Simulation summary

formula  symmetry  system  functional  WF [eV]
Hf2AlC MAX phase  P63/mmc  (10-10) surface  PBEsol  3.92
ScTiO  P4/nmm  (110) surface  r²SCAN  2.94
cohenite (Fe₃C)  -  (011) surface  r²SCAN  3.95
(101) tetragonal La1 O1 Sn1 surface  P4/nmm  -  r²SCAN  3.25
(001) orthorhombic Ge1 Sc3 Se2 surface  Immm  -  r²SCAN  2.94
(110) tetragonal H8 Na1 Ni4 surface  I4̄m2  without spin polarization  r²SCAN  4.58
(010) orthorhombic Mo1 Ta2 Ti1 surface  Immm  -  r²SCAN  4.73
(100) cubic Bi1 Pt1 Y1 surface  F4̄3m  -  r2SCAN+rVV10  3.84